According to PBEsol, a neutral gallium vacancy (site 2 of 2) in Mg3Ga2SnO8 (space group Cm, monoclinic) (28-atom cell, from the pure elements) has an energy of formation of 9.23 eV.
At the optB88-vdW level, Sc2AgGa2 (space group P4/mbm, tetragonal) (remark: doubtful: it includes the strain energy of another functional's geometry) shows an E_f of -0.53 eV per atom.
According to optB88-vdW, Hf4In2BN (space group P-3m1) (remark: doubtful: it includes the strain energy of another functional's geometry) has an E_f of -0.83 eV per atom.
At the PBEsol+DMFT level, YFeC (space group P42/mmc) shows a largest long-lived d-shell local moment in the paramagnetic state of 1.369 Bohr magnetons and a maximum short-time (τ = 0) d-shell moment of 2.082 Bohr magnetons.
At the HISS level, the (100) surface of Fe3Al (space group I4/mmm) (6.0 Å film) shows a largest atomic spin magnetic moment of 3.110 Bohr magnetons.
At the EV93 level, the Mg2Pb3S3Se2 (11-20) surface (space group R-3m, rhombohedral) (8.0 Å film) shows a conduction band minimum below the vacuum level of 2.51 eV.
According to rMS-RPBEl, the barite-type BaCrO4 (100) surface (9.0 Å film) has a conduction band minimum below the vacuum level of 2.72 eV.
According to PBEsol, BaIrRh2In4 (space group R-3m, rhombohedral) has a bulk elastic modulus of 77 GPa.